formula, system, method, remark, result
"methylated amorphous SiO2 (a model of SiOCH), with 2.8 Si-CH3 and 1.4 OH per nm², carrying the product of O-H* + Ru(C6H6)(chd) → O-Ru(C6H6)(chd·H)*", "reaction Ru(C6H6)(chd·H)* + H2 → RuH(C6H6)(chd·H)* + H* (with that H on an atom that held the fragment), 1.45 nm² cell", r2SCAN+rVV10, one patch of a glass that a learned potential made; the slab may have a lower form, H–O separation at the saddle point for the bond that forms 1.82 angstrom; Ru–H separation at the saddle point for the bond that forms 2.13 angstrom; transition-state distance of the cleaved H-H bond 0.78 angstrom; lower bound for the imaginary normal-mode frequency of the first-order saddle point 209 1/cm
"β-Si3N4(0001) with 6.0 OH and 6.0 NH per nm², carrying the product of O-H* + MoO2Br2 → O-MoO2Br* + HBr", "reaction MoO2Br* + H2 → MoHOBr(OH)*, 1.50 nm² cell", r2SCAN+rVV10, the reference surface relaxed to a lower form; the slab has a lower form, H–O separation at the saddle point for the bond that forms 1.22 angstrom; Mo–H separation at the saddle point for the bond that forms 1.87 angstrom; transition-state distance of the cleaved H-H bond 1.10 angstrom; lower bound for the imaginary normal-mode frequency of the first-order saddle point 1538 1/cm
a-HfO2 (6.7 OH/nm²), "reaction OH* + SiMe3(NHSiMe3) → hmds* + H2O (SiMe3(NHSiMe3) = hexamethyldisilazane), simulation cell cross-section 1.19 nm²", r2SCAN+rVV10, one patch of a glass that a learned potential made, H–O separation at the saddle point for the bond that forms 1.16 angstrom; Hf–N separation at the saddle point for the bond that forms 2.44 angstrom; d_TS(N–H) of the bond cleaved in the reaction 1.36 angstrom; lower bound for the imaginary normal-mode frequency of the first-order saddle point 942 1/cm